With PBEsol, we obtain for CdAl2C (P63/mmc) (on the lattice of GaAl2C) a density of states within about 0.2 eV of the Fermi energy of 0.313 states/eV per atom.

Calculations on Mn4YBaP4 (P4/mmm) (under an applied pressure of 6 GPa) with LDA yield a density of states within about 0.2 eV of the Fermi energy of 0.900 states/eV per atom, a spin polarisation near the Fermi level of -12.13 % and a maximum spin magnetic moment on a single atom of 0.294 μ_B.

With BLYP, we obtain for WCu2MgN4 (I-42m) (-1.5% [100] uniaxial strain) a density of states within about 0.2 eV of the Fermi energy of 0.653 states/eV per atom.

With r²SCAN, we obtain for TiCuB (P-3m1) (-1.5% biaxial strain in the (0001) plane) (remark: doubtful: the average over energy may be far from the value at the Fermi level itself, and can even change the other way) a density of states within about 0.2 eV of the Fermi energy of 0.486 states/eV per atom.

With r²SCAN, we obtain for La2CuIrAs2O2 (P-4m2) (-1.5% biaxial strain in the (001) plane) a density of states within about 0.2 eV of the Fermi energy of 0.405 states/eV per atom, an energy difference ΔE with respect to the unstrained lattice of 4.161 meV atom⁻¹ and an average in-plane stress (tensile positive) of -2.252 GPa.

Calculations on Ir2Sc4Li (R-3m) with HSE03 yield a density of states within about 0.2 eV of the Fermi energy of 0.764 states/eV per atom.

Calculations on NaSnBi (P63mc) (on the lattice of NaSnSb) with PBEsol+SOC yield a density of states within about 0.2 eV of the Fermi energy of 0.193 states/eV per atom.

With PBEsol+SOC, we obtain for Sn3CuNd (I4mm) (remark: not the ground state; doubtful) a density of states within about 0.2 eV of the Fermi energy of 1.653 states/eV per atom.